Calculated properties

According to AM05, Ag2ReF6 (space group P-3m1) has a largest spin moment on one atom of 2.312 μB.

According to r2SCAN, Ta2W3C2N3 (space group Amm2) has a density of states within about 0.2 eV of the Fermi level of 0.180 states/eV per atom.

According to HSE06, SrTiH4 (space group R-3m) (at 2 gigapascals) has a density of states within about 0.2 eV of the Fermi level of 0.184 states/eV per atom.

According to PBEsol+U+SOC, NaLaRuH6 (space group F-43m) has a hole mass (harmonic mean over directions) of 3.043 m_e.